Q: What does ωB97X-D3(BJ) give for gaseous Se(NH2)(NHtBu)⁻ (doublet, anion of: amido(tert-butylamido)selenium) (remark: the ion is at best metastable)?
A: The Hirshfeld atomic charge of Se is -0.23 e, the amido ligand charge (Hirshfeld) is -0.33 e, the Hirshfeld fragment charge, NH-t-Bu is -0.43 e, the Hirshfeld atomic spin population of selenium is 0.44, the amido ligand spin population (Hirshfeld) is 0.28 and the Hirshfeld α−β population summed over the NHtBu ligand is 0.28.

Task: estimate the DD-PBE0 on HSE06 geometries result for a Si_Hf-Si_Hf pair in ferroelectric orthorhombic HfO2 (charge -1, spin 1/2, about C1 symmetry, nucleus: Si with 6 O at 1.79 to 1.87 Å, part of the defect, 3.12 Å from the atom with the most spin) (remark: this charge is never the stable one; the electron may be partly the host's own; the isotropic part lacks core polarization).
Answer: A_iso(²⁹Si) -39.0 MHz and b(²⁹Si) (A∥ = a + 2b) -1.91 MHz

Task: estimate the r²SCAN+rVV10 result for a Br atom (in Br3Zr; bonded to Zr, and to Zr of the surface) of the adsorbed product of the step O-H* + ZrBr4 → O-ZrBr3* + HBr on hydroxylated m-ZrO2(-111) at a bridging OH coverage of 4.5 nm⁻² (0.75 nm⁻² coverage) (remark: the product may have lower forms).
Answer: Br-Zr bond distance 2.86 Å, bond length between adsorbate Br and surface Zr 2.89 Å and height above the topmost non-hydrogen atom of the adsorbate-free surface 1.3 Å

Task: estimate the r²SCAN+rVV10 result for the reaction O-H* + O-SiH2I* → (O)2SiH2* + HI (later ligand exchange; following O-H* + SiH2I2 → O-SiH2I* + HI; the grafted Si is bonded to one O of the surface) on amorphous InGaZnO4 surface with an OH density of 6.9 nm⁻² (1.16 nm² surface cell) (remark: one patch of a glass that a learned potential made).
Answer: zero-point vibrational contribution to the energy of reaction to the separated products -0.13 eV